First-principles data

compound; case; theory; remark; oxygen K-shell absorption cross-section σ at the spectrum's only peak [Mb]
amorphous InGaZnO4 (cooled at 3 K/ps); mean spectrum of 8 random O atoms, defect-free, quenched sample 8, 1 eV broadening, energy scale calibrated to ZnO's measured peak; r²SCAN with a full core hole; "not checked against measurements; a learned potential made the glass"; 0.97